Simulation summary

Formula & Space group & Case & Method & Remark & E$_{vac}$ − E$_{CBM}$ [eV] & experimental value \\
\hline
ThCl$_4$(110) surface & #141 & film thickness 11.9 Å & HSE03 & - & 3.88 & - \\
ZrHfO$_4$(010) surface & #7 & film thickness 15.1 Å & r2SCAN meta-GGA & - & 3.36 & - \\
Ga$_5$AlSe$_6$ & - & nanosheet & DFT (PBE) & doubtful & 3.83 & - \\
beta-AlGaO$_3$(100) surface & #12 & film thickness 17.7 Å & PBE+D3(BJ) & - & 3.82 & - \\
Ga$_6$Te$_3$SeS$_2$ & - & nanosheet & HSE06 hybrid DFT & doubtful & 3.84 & - \\
Hf4Se4Te3S & P3m1 & sheet, 1 layer & r2SCAN meta-GGA & doubtful & 4.87 & - \\
AlGaSb$_2$(010) surface & #8 & film thickness 4.4 Å & DFT (PBE) & - & 3.81 & - \\
BiSbTe3 & P21/m & sheet, 1 layer & PBE+D3(BJ) & - & 4.24 & - \\
HfSe$_2$(001) surface & #14 & film thickness 9.7 Å & r2SCAN meta-GGA & - & 4.23 & - \\
Cd$_5$S$_4$Se(11-20) surface & #160 & film thickness 6.2 Å & DFT (PBEsol) & - & 4.13 & - \\
orthorhombic perovskite ScLaO$_3$(001) surface & - & film thickness 11.3 Å & DFT (PBE) & - & 1.78 & - \\
GaInBAs$_3$(11-20) surface & #156 & film thickness 3.9 Å & r2SCAN meta-GGA & - & 3.75 & - \\
zinc-blende InN(110) surface & - & film thickness 7.1 Å & DFT (PBEsol) & - & 4.71 & InN (P63mc): electron affinity 5.8 eV (approximate) \\
wurtzite GaAs(10-10) surface & #186 & film thickness 10.4 Å & DFT (PBE) & - & 3.89 & GaAs (F-43m): electron affinity 4.07 eV (300 K) \\
B2 CsCl(110) surface & - & film thickness 11.5 Å & HSE06@PBE & - & 0.78 & - \\
AlIn$_2$As$_2$Sb(100) surface & #44 & film thickness 8.7 Å & PBE+D3 & - & 3.89 & - \\